Calculated properties

collision-limit rate theory on PW6B95-D3(BJ)//ωB97X-D3(BJ) predicts that the gas-phase ligand exchange Al(CH3CH(CH3)O)(CH3)2 + Zn(C2H5)2 → Al(C2H5)(CH3)2 + Zn(CH3CH(CH3)O)(C2H5) (remark: not checked against measurements; no saddle was found, and the real rate may be far lower) has a base-10 logarithm of an upper limit to the limiting high-pressure rate constant k∞ in cm³ molecule⁻¹ s⁻¹ at 100 °C of -20.2, a base-10 logarithm of an upper limit to the limiting high-pressure rate constant k∞ in cm³ molecule⁻¹ s⁻¹ at 200 °C of -17.8, a base-10 logarithm of an upper limit to the limiting high-pressure rate constant k∞ in cm³ molecule⁻¹ s⁻¹ at 300 °C of -16.3 and a base-10 logarithm of an upper limit to the limiting high-pressure rate constant k∞ in cm³ molecule⁻¹ s⁻¹ at 400 °C of -15.2.
HSE06 hybrid DFT gives cubic nickel diarsenide (r2SCAN structure) a Sharvin conductance per unit area through the (001) plane of 0.191 ×10¹⁵ S/m², a Sharvin conductance per unit area through the (110) plane of 0.190 ×10¹⁵ S/m² and a Sharvin conductance per unit area through the (111) plane of 0.190 ×10¹⁵ S/m².
ωB97M-V//r²SCAN+rVV10 predicts that the reaction O-H* + Hf(NMe2)4 → O-Hf(NMe2)3* + HNMe2 (Hf(NMe2)4 = tetrakis(dimethylamido)hafnium) at a full inhibitor layer of (dimethylamino)trimethylsilane (bound by SiMe3(NMe2) + H* → SiC3H9* + C2H7N; 2.7 per nm²), less one molecule per cell, on amorphous Al2O3 film surface with an areal OH density of 7.2/nm² (1.11 nm² cell) (remark: not checked against measurements; one patch of a glass that a learned potential made; the slab has a lower form) has a transition-state level, with the zero of energy at the separated reactants of -0.91 eV, an Ea from the adsorbed state of 0.27 eV, a reaction energy to the adsorbed products, relative to the separated reactants of -1.73 eV and an overall energy change of reaction from isolated reactants to isolated products of -1.56 eV.
BEEF-vdW on rescaled rev-vdW-DF2 geometries gives Ge in place of one Co atom 3.8 Å below the Si-terminated CoSi2(111) surface (remark: the same calculation in rev-vdW-DF2 missed its lab check on pure metals; the thin clean slab is slightly more stable with its upper planes slid) a ΔE for host + Ge(s) → host with Ge replacing one Co + Co(s, ferromagnetic) of 2.42 eV.
RPBE//rev-vdW-DF2 gives CH2NH* → CH2* + NH* on Ru(10-11) (remark: not checked against measurements) a ΔEr (each adsorbed species calculated separately) of -0.70 eV.
HSE06 hybrid DFT gives a Na substitutional on Zr (Na_Zr) in ordered Hf0.5Zr0.5O2 in Cmmm a q_max (stable charge states) of 1 e and a minimum stable charge state of -3 e.
r2SCAN meta-GGA predicts that a random wurtzite Ga0.833Al0.167N alloy has a mean Bader partial charge of Ga of 1.67 e, a mean Bader partial charge of Al of 2.50 e and a mean Bader partial charge of N of -1.81 e.
r²SCAN+rVV10 predicts that the reaction O-Si(nPr)(OMe)2* + H → O-Si(nPr)(OMe)* + MeOH (ligand's removal by a hydrogen atom; following O-H* + Si(nPr)(OMe)3 → O-Si(nPr)(OMe)2* + MeOH; the grafted Si is bonded to one O of the surface) on hydroxylated α-cristobalite SiO2(101) with 4.9 single silanols per nm² (1.63 nm² cell) has a net Bader charge of the reacting Si atom at the saddle point of 2.90 e, a net Bader charge of the reacting O atom at the saddle point of -1.29 e and a net Bader charge of the reacting H atom at the saddle point of 0.30 e.
RPBE predicts that PtAl2 (platinum dialuminide) in Fm-3m (remark: not checked against measurements) has an unbound Schottky defect formation energy per f.u. of 5.19 eV, an antisite pair formation energy (non-interacting defects) of 3.60 eV, a platinum vacancy-interstitial pair formation energy, defects far apart of 2.18 eV and an aluminum vacancy-interstitial pair formation energy, defects far apart of 2.36 eV.
one-shot HSE06 on r²SCAN+rVV10 orbitals and geometries predicts that a Pca2_1 Hf0.5Zr0.5O2 (100) slab in vacuum (6 cation layers) (polar axis c, Hf and Zr in alternate planes, 1×2 cell, bare, doped with 1 Si for Hf per 51 Å² cell, dopants in the outermost cation layer at the face with the lower vacuum level before doping) (remark: the same calculation in r2SCAN+rVV10 missed its lab check; the doped film is only metastable; includes the doped film's leaving its phase with the dopants in the middle) has a ΔE_seg of Si from the film centre (favourable if < 0) of -0.110 eV per Si.
r2SCAN meta-GGA gives a Si dangling bond (backed by two Ge and one Si) with added CH3 near the interface of HfO2/SiO2 on Si0.75Ge0.25(001) strained to Si (0.6 Å into the Si0.75Ge0.25 from interface 4, the lower (001) face of Si0.75Ge0.25 against SiO2) (remark: one site in one model; the site was built around H, so may be tight; a lower structure may be missing; not checked against measurements) a passivation reaction energy (negative if exothermic) exchanging atoms with graphite and H2 molecules (Fermi level at mid-gap of Si0.75Ge0.25) of -1.03 eV and a passivation reaction energy (negative if exothermic) from CH4, releasing 1/2 H2 (Fermi level at mid-gap of Si0.75Ge0.25) of 0.21 eV.
LAK + defect scattering theory predicts that B at a substitutional site (B_Nb) in Nb (niobium) in Im-3m has a dilute-limit defect resistivity per at.% of 6.13 μΩ cm per at.%.
HSE06 ΔSCF on r²SCAN geometries predicts that an O atom (neighbours Ga at 1.85 Å (which has 4 O), Zn at 1.89 Å (4 O), In at 2.10 Å (5 O)) in InGaZnO4 in a low-density amorphous state at 5.53 g/cm³ (defect-free, quenched sample 3) (remark: not checked against measurements; a learned potential made the glass) has an O 1s chemical shift in binding energy, referenced to the average of all O sites in the defect-free film of -0.20 eV.
ωB97X-D3(BJ) predicts that gaseous B(CF3) (name: (trifluoromethyl)boron) has a distance between B and C of 1.655 Å.
optB88-vdW//r²SCAN+rVV10 predicts that the reaction O-H* + HfCp(NMe2)3 → O-Hf(C5H5)(NMe2)2* + HNMe2 (HfCp(NMe2)3 = (cyclopentadienyl)tris(dimethylamido)hafnium) at a full inhibitor layer of acetic acid (bound by AcOH + OH* → C2H3O2* + H2O; 6.7 per nm²), less one molecule per cell, on amorphous HfO2 with 6.7 OH per nm² (1.19 nm² cell) (remark: not checked against measurements; a surface atom is drawn up, over an unknown barrier; one patch of a glass that a learned potential made; other bonds change too) has a reaction energy to the adsorbed products, relative to the separated reactants of -1.00 eV.
r²SCAN-D4//ωB97X-D3(BJ) predicts that gaseous WF5(OiPr) (name: pentafluoro(isopropoxo)tungsten) (remark: not checked against measurements) has a vertical ionization potential of 11.41 eV, a vertical electron affinity of 1.39 eV, an adiabatic electron affinity (AEA) of 1.99 eV and a first VDE of the corresponding monoanion of 2.50 eV.